First-principles data

Task: estimate the r2SCAN + spin-orbit coupling result for orthorhombic Al₂O₄Sn (#40).
Answer: r2SCAN gap with the coupling 4.04 eV

Task: estimate the r2SCAN + spin-orbit coupling result for BaTeCl6 (C2/m).
Answer: r2SCAN gap with the coupling 1.99 eV

Task: estimate the r2SCAN + spin-orbit coupling result for orthorhombic CdCsGeRb (#38).
Answer: r2SCAN gap with the coupling 0.33 eV

Task: estimate the r2SCAN + spin-orbit coupling result for triclinic C₂₆H₂₀B₂Br₂N₄O₄ (#2).
Answer: r2SCAN gap with the coupling 1.26 eV

Q: What does r2SCAN + spin-orbit coupling give for triclinic C₆H₇Cl₂N (#2)?
A: The r2SCAN gap with the coupling is 2.84 eV.

Task: estimate the r2SCAN + spin-orbit coupling result for triclinic C₁₃H₁₅N₃O₈ (#2).
Answer: r2SCAN gap with the coupling 3.22 eV

Task: estimate the r2SCAN + spin-orbit coupling result for monoclinic Cu₃RbS₂ (#12).
Answer: r2SCAN gap with the coupling 0.79 eV

Task: estimate the r2SCAN + spin-orbit coupling result for orthorhombic CH₄N₃Rb (#62).
Answer: r2SCAN gap with the coupling 4.63 eV